{"compound": "MnRu5Si4", "space_group": "P4/mmm", "method": "HSE06 hybrid DFT", "remark": "not the ground state; doubtful", "spin polarisation near the Fermi level [%]": 26.94}
{"compound": "ordered Ge0.5Si0.5O2", "space_group": "Cm", "system": "Cm atomic arrangement with 50% mixed pairs", "method": "AM05", "remark": "doubtful: it includes the strain energy of another functional's geometry", "energy relative to the Cm order with 75% unlike pairs [meV/atom]": -0.866}